formula, space group, case, theory, remark, result
ordered HfPtSe1.5Te2.5, P1, "Fe replacing Pt (site 2 of 2), on 1 of 4 sublattice sites", HSE, doubtful: it includes the strain energy of another functional's geometry, substitution energy 1.29 eV
MgVRuCo, F-43m, "neutral Ru-on-Mg antisite, supercell size: 32 atoms, reference: pure elements", BLYP, doubtful: it includes the strain energy of another functional's geometry, defect formation energy 1.82 eV
Zr3In, P6_3/mmc, "(10-10) surface plane, 10.8 Å thick film", HSEsol, -, density of states within about 0.2 eV of the Fermi level 0.735 states/eV per atom
ordered V2Se0.25S0.75, I4mm, -, MS-PBEl, doubtful: it includes the strain energy of another functional's geometry, energy of mixing from V2Se and V2S in the P4/nmm structure -0.986 meV/atom